Simulation summary

| Compound | Space group | Case | Theory | Remark | Result |
|---|---|---|---|---|---|
| CuAsO | Pnma | - | DFT (r2SCAN) | - | atomic volume 15 Å3/atom |
| ordered PbGe0.75Sn0.25 | Pmm2 | - | DFT (LDA) | - | density of states within about 0.2 eV of the Fermi energy 0.208 states/eV per atom |
| B1 zirconium nitride | - | - | DFT (LDA) | without LO-TO splitting | highest-frequency Γ mode without LO–TO splitting 514 cm-1 |
| Ru2PtAgAl | I4mm | +4.5% uniaxial deformation along [110] | DFT (PBEsol) | doubtful | elastic strain energy 15.30 meV/atom |
| magnesium germanium nitride | P3m1 | - | LAK | - | me* 0.17 mₑ |
| Ga5AlN6 | P31m | +2% strain along the [11-20] axis, no transverse cell relaxation | PET-OMat-S (machine-learned potential) | - | elastic strain energy 4.937 meV/atom; uniaxial stress σ (positive in tension) 6.674 GPa |
| NaAu2 | Fd-3m | -0.5% biaxial strain in the (001) plane | DFT (r2SCAN) | - | calculated electronic band gap 0.0 eV |
| Ag3BrI2 | P-3m1 | - | hybrid DFT (HSE06) | - | calculated smallest direct gap 1.577 eV |